Task: estimate the DD-PBE0 on HSE06 geometries result for the point defect Au_Si in zinc blende Si0.5Ge0.5 [F-43m, No. 216] (an ordered alloy, charge +1, spin 1, about C1 symmetry) (remark: the ground state is unsure).
Answer: total spin population on the Au atoms 0.29 electrons, total spin population on the Ge atoms 1.11 electrons and total spin population on the Si atoms 0.59 electrons

Q: What does DD-PBE0 on HSE06 geometries give for the (Au_Si + Se_Si) complex in diamond cubic silicon [Fd-3m, No. 227] (charge +1, spin 1, about C3v symmetry) (remark: the ground state is unsure)?
A: The total spin population on the Au atoms is 0.35 electrons, the total spin population on the Se atoms is 0.02 electrons and the total spin population on the Si atoms is 1.63 electrons.

Q: What does PBEsol on HSE06 geometries give for the point defect Au_Ge in rutile germanium dioxide [P42/mnm, No. 136] (charge 0, spin 1/2, about C2h symmetry)?
A: The total spin population on the Au atoms is 0.41 electrons, the total spin population on the Ge atoms is 0.02 electrons and the total spin population on the O atoms is 0.57 electrons.

Q: What does DD-PBE0 on HSE06 geometries give for the point defect Au_Sn in rutile tin dioxide (charge -1, spin 1, about D2h symmetry) (remark: the ground state is unsure)?
A: The total spin population on the Au atoms is 1.02 electrons, the total spin population on the O atoms is 0.95 electrons and the total spin population on the Sn atoms is 0.03 electrons.